Formula, Space group, Theory, Bulk modulus K [GPa]
LiHf₄Se₈, R-3m, r2SCAN+rVV10, 40
TiV2O4, C2/m, r2SCAN+U, 157
YGe3, Cmcm, r2SCAN+rVV10, 83
BiSc₂O₂, I4/mmm, DFT-PBEsol, 85
SrTiTeO₆, P312, DFT-r2SCAN, 103
Y₃ScO, Pm-3m, r2SCAN+rVV10, 67
NaLa₁₆Cu₁₅Sb₃₂, I-42m, DFT-r2SCAN, 69
LiPd₄Au₄, I4/mmm, DFT-r2SCAN, 149
Ho₂Pd₂In, P4/mbm, DFT-r2SCAN, 96
α-Hf2O(PO4)2, C2/m, r2SCAN+rVV10, 90
Zr3O, R-3c, DFT-r2SCAN, 139
Y₆SbS₄, C2/m, DFT-r2SCAN, 79